Computed values

ScPd2Al (P63/mmc) / r²SCAN / volume per atom 17 Å3/atom
La$_2$TeI$_2$ (R$\bar{3}$m, No. 166) / r2SCAN+rVV10 / electric field gradient (EFG) V$_{zz}$ at iodine nuclei -0.73 ×10²¹ V/m² / iodine electric field gradient (EFG) asymmetry parameter 0.00 / I NQCC (absolute value) 12.2 MHz / highest nuclear quadrupole resonance frequency of iodine 3.66 MHz
Sr$_2$ScRh$_4$Sb$_3$ (P$\bar{4}$m2, No. 115) / r²SCAN / λ$_{dip}$ (reflectance) 570 nm / reflectivity at the bottom of the spectral dip 42 %
Ni$_2$FePdO$_6$ (R3, No. 146) / r2SCAN+U (remark: metallic, and in good metals electrons carry most of the heat) / bulk-to-shear modulus ratio 3.00 / v$_l$ 6.77 km/s / shear-wave speed c$_s$ 3.25 km/s / mean sound speed 3.66 km/s / T$_D$ 505 K / minimum lattice thermal conductivity 1.6 W/m-K
TlAgZrCl$_6$ (P$\bar{3}$1c, No. 163) / r2SCAN+rVV10 / electric field gradient (EFG) V$_{zz}$ at thallium nuclei 0.60 ×10²¹ V/m² / thallium electric field gradient (EFG) asymmetry parameter 0.00 / electric field gradient (EFG) V$_{zz}$ at silver nuclei 1.15 ×10²¹ V/m² / silver electric field gradient (EFG) asymmetry parameter 0.00 / electric field gradient (EFG) V$_{zz}$ at zirconium nuclei -0.81 ×10²¹ V/m² / zirconium electric field gradient (EFG) asymmetry parameter 0.00
Pd8AgZn2 (C2/m) / r²SCAN / Fermi-level density of states 0.61 per eV per atom
Pb2FeIrO8 (Cmmm) / HSE06 / computed minimum vertical gap between the valence and conduction bands 1.44 eV
CuPdRhS4 (Imma) / r²SCAN / electric field gradient (EFG) V$_{zz}$ at copper nuclei -0.58 ×10²¹ V/m² / copper electric field gradient (EFG) asymmetry parameter 0.30 / Cu NQCC (absolute value) 3.09 MHz / highest nuclear quadrupole resonance frequency of copper 1.57 MHz / electric field gradient (EFG) V$_{zz}$ at rhodium nuclei -4.36 ×10²¹ V/m² / rhodium electric field gradient (EFG) asymmetry parameter 0.31